Computed values

We ran DD-PBE0 on an interstitial O2 molecule in amorphous In-Zn oxide (In:Zn = 1:5) (remark: a learned potential made the glass; not checked against measurements, and a related check on crystals missed) and found that its site-to-site spread (1σ) in the 0/-2 transition level for sites next to voids is 0.25 eV and its site-to-site spread (1σ) in the 0/-1 transition level for sites next to voids is 0.28 eV.
When an interstitially incorporated O₂ molecule in amorphous indium-gallium oxide (In:Ga molar ratio of 1:5) is calculated with HSE06 (remark: a learned potential made the glass; not checked against measurements, and a related check on crystals missed), the site-to-site spread (1σ) in the 0/-2 transition level for sites next to voids is 0.14 eV, the site-to-site spread (1σ) in the 0/-1 transition level for sites next to voids is 0.31 eV and the site-to-site spread (1σ) in the -1/-2 transition level for sites next to voids is 0.12 eV.